First-principles data

Compound; System; Method; Remark; Segregation energy from an interstitial site in bulk IrAl (negative if bound) [eV]
interstitial F at the Σ3 (111)[1-10] symmetric tilt grain boundary in CsCl-type IrAl; most stable interstitial site that displaces no host atom, one solute atom per 0.62 nm²; r²SCAN; not checked against measurements; -2.85